At the r2SCAN+U level, FeO6TeYb (P-31c, no. 163) shows a mh* (ab plane) of 2.5 mₑ and a mh* along c of 4.0 mₑ.